DFT results

| Crystal | System | Functional | Remark | Result |
|---|---|---|---|---|
| C at the coincidence interface of Ir(111) with two sheets of graphene | most stable site, one solute atom per 0.83 nm², matched at 13:16 surface cells, rotated by 13.9°, graphene strained by -0.5% and -0.5% | r2SCAN+rVV10 | an idealized interface, with no sites tried inside the graphene | smallest C-Ir spacing around the C solute 1.92 Å; shortest C–C interatomic distance involving the solute 2.62 Å; atoms-in-molecules (AIM) charge of the C solute atom -0.50 e; atomic magnetic moment of the C solute, Hirshfeld partitioning 0.00 Bohr magnetons; atomic volume of the C solute (Voronoi) 13.4 Å³ |
| C at the Σ5 (310)[001] symmetric tilt grain boundary in fcc Ir | most stable site, one solute atom per 0.94 nm² | r²SCAN | - | smallest C-Ir spacing around the C solute 2.02 Å; atoms-in-molecules (AIM) charge of the C solute atom -0.59 e; atomic volume of the C solute (Voronoi) 10.5 Å³ |